First-principles data

crystal	symmetry	functional	mixing energy relative to ScVP2O8 and ScVAs2O8 in the C2/m structure [meV atom⁻¹]
VScAsPO8	Cm, No. 8	PET-OMat-S (machine-learned potential)	7.909